Calculated properties

As2MgO4 [P42/mbc, tetragonal]
functional: r2SCAN
distance between the nearest arsenic and oxygen atoms: 1.72 angstrom
distance between the nearest magnesium and oxygen atoms: 2.01 angstrom

Ag2CaS4Sb [I-4m2, tetragonal]
functional: r2SCAN
distance between the nearest silver and sulfur atoms: 2.70 angstrom
distance between the nearest antimony and sulfur atoms: 2.70 angstrom
distance between the nearest calcium and sulfur atoms: 2.71 angstrom

In2Pd3PtY2 [P3m1, trigonal]
functional: r2SCAN
ε2^inter(3 eV): 8.9
ε2^inter(5 eV): 7.9

Cu2GaSbS4 [Pmn21]
functional: HSE06
computed Eg (direct): 1.62 eV
computed band gap in the presence of spin-orbit coupling: 1.25 eV
computed lowest direct energy gap with spin–orbit effects: 1.58 eV